{"formula": "hydroxylated m-HfO₂(1̄11) (2.3 terminal + 2.3 bridging OH nm⁻²)", "case": "recoil ejection of OH from the surface, kick along the outward normal to the group OH as a whole, which has 2 O-Hf bonds to the surface and whose O lies 1.22 Å below the highest atom, 1.31 nm² cell at 0 K", "xc": "PBEsol on r2SCAN geometries", "remark": "not checked against measurements", "frozen-atom removal energy (to take neutral OH far away with every atom frozen) [eV]": 7.07}
{"formula": "H-passivated Ge(111) (one H per top-layer Ge)", "case": "recoil ejection of H from the surface, kick along the outward normal to the H atom, which has 1 H-Ge bond to the surface and is outermost, 1.25 nm² cell at 0 K", "xc": "r2SCAN+rVV10 on r2SCAN geometries", "remark": "the same calculation in r2SCAN missed its lab check on differences between elements' cohesive energies", "frozen-atom removal energy (to take neutral H far away with every atom frozen) [eV]": 3.17}